| Crystal | Symmetry | Case | Theory | Result |
|---|---|---|---|---|
| YPdGa2 | Cmcm | neutral Y-on-Pd antisite, 32-atom cell | DFT-r2SCAN | mean outward NN displacement Δr around the defect 0.155 Å; largest atomic shift in the host crystal 0.285 Å |
| MgY2Al | P4/mmm | Ga substituting for Al, 1 in 8 | DFT-r2SCAN | ΔE_sub -0.32 eV |
| (001) VP4 surface | C2/c | 8.1 Å thick | DFT-PBEsol | surface formation energy 1.16 J/m^2 |
| (010) BeCdHgTe3 surface | Cm | 4.3 Å thick | HISS+SOC | calculated lowest direct band-gap energy E_dir 2.886 eV |